compound; symmetry; functional; modulus of elasticity in shear [GPa]; E [GPa]
KTaSb2O6; Pmm2, #25; r2SCAN; 29; 74
FeN (iron mononitride); F-43m, #216; r2SCAN; 61; 163
Pd2Si (dipalladium silicide); I4/mmm, #139; r2SCAN; 45; 124
AuSbS2; C2/c, #15; r2SCAN; 5; 14
HgGeF6; R-3, #148; r2SCAN; 13; 34
Ca2CuTaO6; P21/c, #14; r2SCAN+U; 90; 229
Mg2Fe3GeSi2N8; P1, #1; r2SCAN; 85; 221
ZnIrSbSeS; Pca21, #29; r2SCAN+rVV10; 64; 161